Computed values

With GGA-PBE, we obtain for Ge1 Li8 Mg1 [#25] a magnetization M of 0.0 Bohr magnetons per atom.
Calculations on C2 Cd1 Mg1 O6 [#163] with r²SCAN yield a magnetization M of 0.0 Bohr magnetons per atom.
Calculations on Ca1 O6 Ta2 [#15] with r²SCAN yield a magnetization M of 0.0 Bohr magnetons per atom.
With r²SCAN, we obtain for Ba2 Mn3 O2 P2 [#139] a magnetization M of 0.0 Bohr magnetons per atom.
Calculations on Eu1 K1 Li2 Te4 [#107] with r²SCAN+rVV10 (remark: the magnetic order is undecided) yield a magnetization M of 0.9 Bohr magnetons per atom.
With GGA-PBE, we obtain for Ca1 O5 Si1 Sn1 [#15] a magnetization M of 0.0 Bohr magnetons per atom.
Calculations on Cl3 Mg1 Tl1 [#221] with r²SCAN+rVV10 yield a magnetization M of 0.0 Bohr magnetons per atom.
Calculations on Ba1 F3 Mn1 [#221] with r²SCAN+U yield a magnetization M of 0.0 Bohr magnetons per atom.
With r²SCAN, we obtain for K3N [P4/mmm] a magnetization M of 0.0 Bohr magnetons per atom.
With GGA-PBE, we obtain for La2 S1 Sn1 [#166] a magnetization M of 0.0 Bohr magnetons per atom.
Calculations on Rb1 S4 Ta1 Tl2 [#121] with r²SCAN yield a magnetization M of 0.0 Bohr magnetons per atom.
With HSE, we obtain for Hg3Re2O8S2 [Cmce] a magnetization M of 0.0 Bohr magnetons per atom.